DFT results

With r2SCAN+rVV10//rev-vdW-DF2, we obtain for the reaction Rh(acac)3* → Rh(CH3C(O)CHC(CH2)O)(acac)2* + H* on Rh(211) precovered with 5.6 NH per nm² (1.78 nm² cell, acac: acetylacetonate) (remark: the same calculation in rev-vdW-DF2 missed its lab check on clean surfaces' barriers; the slab's lower magnetic state isn't used; it binds differently on the clean surface) a coverage-induced shift of the transition-state energy from its clean-surface value, both relative to the gas phase of 2.16 eV. With optB88-vdW//rev-vdW-DF2, we obtain for the reaction Al(CH3)F2* → Al(CH3)F* + F* on Pt(111) (remark: the same calculation in rev-vdW-DF2 missed its lab check; a bond is so stretched that an adsorbate may be little more than its pieces; the top lies below the separated reactants or products) a reaction barrier measured from the adsorbed reactant of 1.43 eV. Calculations on a wurtzite AlN(0001) thin film sandwiched between HfN(110) electrodes under short-circuit conditions (8 cation planes thick, rock-salt HfN strained to fit the film, abrupt single-domain model, at the interface that the polarization points away from) with r2SCAN+rVV10 (remark: not checked against measurements) yield a film–electrode spacing, measured from the outermost cations to the first electrode plane of 2.77 Å, an out-of-plane buckling of the electrode's atomic layer adjacent to the film of 0.61 Å, an electrode Bader charge (half nearest the interface) of 4.76 e/nm², an average Bader charge per N atom in the film's outermost N layer of -2.24 e and a maximum N–cation rumpling at the film's termination (positive for N outward) of 0.84 Å. Calculations on the etch reaction CaO(s) + 2 Hhfac(g) → Ca(hfac)2(g) + H2O(g) of bulk CaO in Fm-3m with rev-vdW-DF2//r2SCAN+rVV10 (remark: only r2SCAN+rVV10 has a lab check's verdict) yield an overall energy of reaction per atom etched of -0.27 eV. Calculations on one Zr_Si substitutional defect in the outermost atomic plane of the MnP-structured RhSi(011) surface with Si termination (axes b < a < c) with rev-vdW-DF2 yield a Zr height above the topmost atoms of the clean surface of 0.59 Å, a shift of Zr from its lattice site of 0.60 Å, a distance between Zr and the closest Rh atom of 2.60 Å, a distance between Zr and the closest Si atom of 2.85 Å, a Bader charge on Zr of 1.35 e and a largest host-lattice atomic displacement u_max of 0.17 Å. With r²SCAN, we obtain for a C dopant on an O site in hexagonal lanthanum(III) oxide (net spin 1 μB at charge +1 and 2 μB at charge 0, in a metastable form at charge +1) (remark: one charge is never the lowest (negative U); a lower electronic state was found; the host also self-traps holes; such energies were too low in their lab check) a vertical emission energy for recombination of a valence band hole with the defect in charge state 0 of 0.53 eV and a vertical optical ionization energy, hole to the valence band, initial charge state +1 of 1.91 eV. Calculations on the band of the O-H stretch of OH bonded to Ga (one mode per cell) at the reacting site before the step O-H* + Si(OEt)4 → O-Si(OEt)3* + EtOH on OH-terminated amorphous InGaZnO4 (6.9 OH nm⁻²) (1.2 nm² cell) with PBEsol (remark: such values missed their lab check in r2SCAN+rVV10; one small patch, and a learned potential made the glass) yield a harmonic frequency of 3717 cm⁻¹. Calculations on Sn on Si's site next to interstitial Cu in diamond cubic Si in Fd-3m (charge 0, spin 1/2, about C2v symmetry, nucleus: Sn with 4 Si at 2.53 to 2.59 Å and 1 Cu at 2.77 Å, part of the defect, 2.77 Å from the atom with the most spin) with HSE06 (remark: probably depends on the cell's size; the isotropic part lacks core polarization) yield a principal ¹¹⁹Sn hyperfine coupling constant of smallest magnitude of -241 MHz, an intermediate-magnitude principal value of the ¹¹⁹Sn hyperfine tensor of -244 MHz and a tin-119 hyperfine tensor eigenvalue with the largest absolute value of -247 MHz. With r2SCAN on HSE06 geometries, we obtain for a P dopant on a Si site neighboring a P dopant on a Si site in zircon-type hafnium orthosilicate (charge +1, spin 1/2, about C1 symmetry, nucleus: P with 4 O at 1.54 Å, part of the defect, 3.47 Å from the atom with the most spin) (remark: this charge is never the stable one) an integrated spin magnetization in the atom's Voronoi volume of 0.002 electrons. With optB88-vdW on rev-vdW-DF2 geometries, we obtain for an ordered monolayer of the alkyne C8H6 (R-C≡CH → RCC* + ½ H2, R = phenyl) on unmodified cobalt (0001) (3.81 molecules per nm², 2 per cell) (remark: not checked against measurements; uncertain by about 0.2 μB) a change in slab spin moment due to the molecular overlayer (ferromagnetic state) of -1.6 μB per molecule. With B3LYP-D4/C-PCM with no outer waters, we obtain for aqueous [Ba(C6H5O7)(OH)(H2O)6]²⁻ (distorted bicapped square antiprismatic, singlet, ligand bound by 1 alcohol OH and 2 carboxyl O, protonated at coordinated alcohol O; ligand, in any protonation state: citrate) a d(Ba–OH, ligand alcohol) of 2.713 Å, a shortest distance from Ba to a coordinated carboxyl O atom of 2.727 Å, a Ba–O(ligand carboxyl) bond length (max.) of 3.097 Å, a shortest Ba–Ow bond distance of 2.860 Å, a max. barium–water bond length r(Ba–Ow) of 2.950 Å and a length of the Ba–O(H) bond of 3.355 Å. With r2SCAN+rVV10, we obtain for the reaction SiH4(g) → SiH3* + H* (dissociative adsorption) at two atoms of one trimer (bare As and bare As) on clean InAs(111)B-2×2 (1.92 nm² cell) a TS distance between the Si and As atoms that become bonded of 2.43 Å, a TS distance between the H and As atoms that become bonded of 1.78 Å, a R(Si-H) in the transition-state geometry, bond broken of 1.98 Å and a lower bound on the TS imaginary frequency of 266 cm⁻¹. With RPBE ΔSCF on r2SCAN+rVV10 geometries, we obtain for a C atom (bonded to 3 H and C; one of 12 alike) of intact adsorbed Hf(OtBu)4 on bare Ru(0001) (coverage 0.63 per nm²) (remark: its lab check passed, but had no case like this) a binding energy of the C 1s photoemission line (zero at the Fermi level, calibrated using one measured line) of 284.41 eV. Calculations on the reaction Ti(N(CH3)2)3(Cp)* → Ti(cyclo[CCHCHCHCH])(N(CH3)2)3* + H* on Si-terminated C54-TiSi2(111) with harmonic transition-state theory on RPBE//rev-vdW-DF2 yield a log10 of the reaction probability per incident gas molecule at 300 °C of -23.6. With r2SCAN+rVV10, we obtain for scandium-doped tetragonal ZrO2 (space group P42/nmc) with Sc on 12.5% of its cation sites and compensating vacancies on 3.12% of its O sites (clamped to the polar phase's (001) plane at -2% biaxial strain, in its own lowest orientation, one quasi-random Zr28Sc4O62 cell) an average transverse effective charge Z*T of Sc of 3.97 e, an average transverse effective charge Z*T of Zr of 5.40 e and an average transverse effective charge Z*T of O of -2.70 e. Calculations on a single Hf adatom at a B step (with a triangular microfacet) of Pd(111) with PBEsol (remark: the same calculation in r2SCAN+rVV10 missed its lab check on barriers; the adatom is metastable, as it's lower once it enters or rearranges the surface; a lower route may have been missed; the program warned about an electronic state) yield a migration barrier along the step bottom, by hopping of 0.456 eV.